Computed values

Calculations on the (110) surface of RhPd [P4/mmm] (5.8 Å film) with SevenNet-0 (machine-learned potential) yield a specific surface energy of 1.5 J/m2.
Calculations on the (10-10) surface of NbMo2 [P-3m1] (13.1 Å film) with GGA-PBEsol (remark: doubtful: the cells may differ in a second way, such as a distortion that only some of them made, so their differences needn't come from the stated change) yield a specific surface energy of 2.6 J/m2.
Calculations on the (10-10) surface of NiAs-type SnCu [P63/mmc] (3.6 Å film) with r²SCAN (remark: doubtful: it includes the strain energy of another functional's geometry) yield a specific surface energy of 0.7 J/m2.
Calculations on a L10 AuPd(110) slab [P4/mmm, #123] (d_slab = 12.0 Å) with EAM (force field) yield a specific surface energy of 1.3 J/m2.
Calculations on a cubic AuGaLi₂(110) slab [F4̄3m, #216] (d_slab = 6.5 Å) with r²SCAN yield a specific surface energy of 0.9 J/m2.
Calculations on an orthorhombic ordered Sc₀.₅In₀.₅N(010) slab [Pmmn, #59] (d_slab = 9.1 Å) with LAK (remark: doubtful: it includes the strain energy of another functional's geometry) yield a specific surface energy of 0.9 J/m2.
With GGA-PBEsol, we obtain for a face-centered cubic lanthanum(001) slab (d_slab = 5.1 Å) a specific surface energy of 0.9 J/m2.
With GGA-PBE, we obtain for a zinc-blende beryllium telluride(110) slab (d_slab = 13.9 Å) (remark: doubtful: it includes the strain energy of another functional's geometry) a specific surface energy of 0.4 J/m2.
Calculations on a tetragonal Al₃IrNiRh(110) slab [P4mm, #99] (d_slab = 8.4 Å) with PET-OMat-S (machine-learned potential) yield a specific surface energy of 1.7 J/m2.
Calculations on a B1 lithium chloride(110) slab (d_slab = 8.9 Å) with SevenNet-0 (machine-learned potential) yield a specific surface energy of 0.3 J/m2.
Calculations on an orthorhombic CGeSi₂(100) slab [Pmn2₁, #31] (d_slab = 5.2 Å) with LDA (remark: doubtful: it includes the strain energy of another functional's geometry) yield a specific surface energy of 1.5 J/m2.
Calculations on a rhombohedral ClLi₄N(112̄0) slab [R3̄m, #166] (d_slab = 3.6 Å) with LDA (remark: doubtful: it includes the strain energy of another functional's geometry) yield a specific surface energy of 0.5 J/m2.
Calculations on a δ-titanium mononitride(001) slab (d_slab = 10.5 Å) with GGA-PBE (remark: doubtful: it includes the strain energy of another functional's geometry) yield a specific surface energy of 1.1 J/m2.
With r²SCAN, we obtain for a rhombohedral ordered AlP₀.₂As₀.₈(112̄0) slab [R3m, #160] (d_slab = 8.0 Å) (remark: doubtful: it includes the strain energy of another functional's geometry) a specific surface energy of 0.9 J/m2.
Calculations on the (11-20) surface of ZrNbC2 [R-3m] (4.9 Å film) with GGA-PBE yield a specific surface energy of 3.2 J/m2.
Calculations on a trigonal PtSeTe(112̄0) slab [P3̄m1, #164] (d_slab = 5.9 Å) with GGA-PBE yield a specific surface energy of 0.6 J/m2.
With SevenNet-0 (machine-learned potential), we obtain for a rutile hafnia(001) slab (d_slab = 4.8 Å) a specific surface energy of 2.2 J/m2.
With LDA, we obtain for a trigonal AlGaNP(112̄0) slab [P3m1, #156] (d_slab = 5.2 Å) a specific surface energy of 0.9 J/m2.
Calculations on a trigonal Al₂NP(112̄0) slab [P3m1, #156] (d_slab = 8.6 Å) with rSCAN (remark: doubtful: it includes the strain energy of another functional's geometry) yield a specific surface energy of 0.4 J/m2.
Calculations on an orthorhombic CMoNTi₃(010) slab [Imm2, #44] (d_slab = 8.4 Å) with PBE+rVV10L (remark: doubtful: it includes the strain energy of another functional's geometry) yield a specific surface energy of 2.2 J/m2.
Calculations on a rhombohedral GeMg₅(101̄0) slab [R32, #155] (d_slab = 9.4 Å) with GGA-PBE yield a specific surface energy of 0.5 J/m2.
With PET-OMat-S (machine-learned potential), we obtain for a monoclinic ordered FeGe₀.₅Si₀.₅(100) slab [P2₁, #4] (d_slab = 9.1 Å) a specific surface energy of 1.5 J/m2.
Calculations on the (100) surface of monoclinic InGaO3 [C2/m] (6.3 Å film) with GGA-PBE (remark: doubtful: it includes the strain energy of another functional's geometry) yield a specific surface energy of 0.3 J/m2.
Calculations on a trigonal CoRu(101̄0) slab [P3̄m1, #164] (d_slab = 4.6 Å) with GGA-PBEsol (remark: doubtful: it includes the strain energy of another functional's geometry) yield a specific surface energy of 3.0 J/m2.
Calculations on the (11-20) surface of In3Al2As5 [R3m] (6.3 Å film) with PET-MAD-S 1.6 (machine-learned potential) yield a specific surface energy of 0.7 J/m2.
With SevenNet-l3i5 (machine-learned potential), we obtain for an orthorhombic HfPtSi(010) slab [Pnma, #62] (d_slab = 5.8 Å) a specific surface energy of 1.8 J/m2.
Calculations on a monoclinic ordered Ga₀.₅Al₀.₅N(010) slab [Cm, #8] (d_slab = 4.8 Å) with PBE+D3 (remark: doubtful: it includes the strain energy of another functional's geometry) yield a specific surface energy of 2.4 J/m2.
Calculations on a monoclinic As₄Ba₃Cd₂(010) slab [C2/m, #12] (d_slab = 7.0 Å) with MACE-MPA-0 (machine-learned potential) yield a specific surface energy of 0.6 J/m2.
Calculations on a trigonal BInP₂(112̄0) slab [P3m1, #156] (d_slab = 3.7 Å) with GGA-PBEsol (remark: doubtful: it includes the strain energy of another functional's geometry) yield a specific surface energy of 0.2 J/m2.
Calculations on a monoclinic bismuth disulfide(001) slab [C2/m, #12] (d_slab = 4.4 Å) with SevenNet-0 (machine-learned potential) yield a specific surface energy of 0.1 J/m2.
Calculations on an orthorhombic Pd₂Zn(010) slab [Pnma, #62] (d_slab = 4.2 Å) with GGA-PBE yield a specific surface energy of 1.3 J/m2.
With LAK, we obtain for a trigonal ordered In₀.₅Ga₀.₅P(112̄0) slab [P3m1, #156] (d_slab = 4.0 Å) (remark: doubtful: it includes the strain energy of another functional's geometry) a specific surface energy of 0.6 J/m2.